First-principles data

| crystal | symmetry | theory | remark | E$_{form}$ [eV atom⁻¹] |
|---|---|---|---|---|
| BrH$_{3}$Sn | Cmc2$_{1}$ | r²SCAN-L | doubtful: it includes the strain energy of another functional's geometry | -0.09 |
| AgGa$_{2}$LiSe$_{8}$Sn$_{2}$ | Imm2 | PET-OMAD-S (machine-learned potential) | - | -0.46 |
| N$_{8}$Sc$_{3}$Ti$_{5}$ | R$\bar{3}$m | PBEsol | - | -1.98 |
| Bi$_{2}$PZr$_{3}$ | Cmcm | PET-OMAD-S (machine-learned potential) | - | -0.76 |
| In$_{3}$Se | R$\bar{3}$m | SevenNet-0 (machine-learned potential) | - | -0.20 |
| Al$_{5}$As$_{5}$InSb | Cm | MACE-MPA-0 (machine-learned potential) | - | -0.37 |
| BPt$_{4}$U | P6/mmm | HSE06 | doubtful: it includes the strain energy of another functional's geometry | -0.85 |
| InMn$_{2}$Sm$_{2}$ | P4/mbm | PBE | - | -0.01 |
| CsRhS$_{2}$ | R3m | RPA@r²SCAN | - | -0.92 |
| Ba2RuHgN | P4/mmm | PBEsol | - | -0.45 |
| AsC$_{2}$CuMn$_{4}$ | P$\bar{6}$m2 | r²SCAN+rVV10 | - | -0.05 |
| Ca$_{2}$N | R$\bar{3}$m | PET-OMAD-S (machine-learned potential) | doubtful: it includes the strain energy of another functional's geometry | -0.86 |
| Ba$_{2}$OSb$_{2}$Sr$_{2}$ | I4/mmm | revTPSS | doubtful: it includes the strain energy of another functional's geometry | -1.68 |
| CN$_{4}$Nb$_{5}$ | R$\bar{3}$m | PBEsol | - | -1.07 |
| Mn4Co2PbSi | P-4m2 | PET-OMat-S (machine-learned potential) | doubtful: it relaxed to a cell whose proportions differ from the given one's by over 8% | 0.03 |
| H$_{12}$N$_{3}$OPSi$_{6}$ | R3m | rVV10 | - | -0.30 |
| MgPbSe2 | I-42d | PET-OMAD-S (machine-learned potential) | - | -0.72 |
| ScTe$_{4}$Tl$_{2}$Y | P2/m | r2SCAN | - | -1.18 |
| Se$_{2}$Ti | P4$_{2}$/mnm | r2SCAN | - | -1.16 |
| CH$_{3}$N$_{3}$O$_{2}$Se | P$\bar{1}$ | HSE06+D3(BJ) | doubtful: it includes the strain energy of another functional's geometry | 0.08 |
| GeSn$_{2}$ | P$\bar{3}$m1 | PBEsol | - | 0.08 |
| Se$_{4}$TaTe$_{2}$W$_{2}$ | P3m1 | HSE06 | doubtful: it includes the strain energy of another functional's geometry | -0.49 |
| Ag$_{2}$Ge$_{2}$U | I4/mmm | PBEsol | - | 0.00 |
| S$_{2}$Se$_{3}$Te$_{3}$W$_{4}$ | Pm | LDA | doubtful: it includes the strain energy of another functional's geometry | -0.43 |